Crystal & Symmetry & Method & Enthalpy of formation [eV/atom] \\
\hline
ScZrF$_{6}$ & Fm$\bar{3}$m, #225 & r2SCAN & -3.9 \\
ordered Sn$_{0.2}$Ge$_{0.1}$Si$_{0.7}$ & R3m, #160 & PBEsol & 0.1 \\
Sc$_{2}$InYN$_{4}$ & P2/m, #10 & PET-OMat-S (machine-learned potential) & -1.3 \\
CaRhO$_{6}$Br & P312, #149 & PBEsol & -0.9 \\
Y$_{4}$Hf$_{3}$ZrBi$_{4}$ & C2/m, #12 & HSE06 & -0.6 \\
TiTaNbC$_{3}$ & P$\bar{3}$m1, #164 & PET-OMat-S (machine-learned potential) & -0.7 \\
AuS$_{2}$Cl & C222$_{1}$, #20 & r²SCAN+D4 & -0.3 \\
SbSe$_{5}$ & P2/m, #10 & r²SCAN+SOC & 0.0 \\
B$_{5}$N$_{3}$As$_{2}$ & Imm2, #44 & PBEsol+SOC & -0.3 \\
Ba$_{2}$Bi$_{2}$O$_{5}$ & P4/mmm, #123 & PBEsol & -1.9 \\
Nb4Co4Ga2BiSb & I-4 & PET-OMat-S (machine-learned potential) & -0.3 \\
TiPdNiSn & F$\bar{4}$3m, #216 & OFR2 & -0.5 \\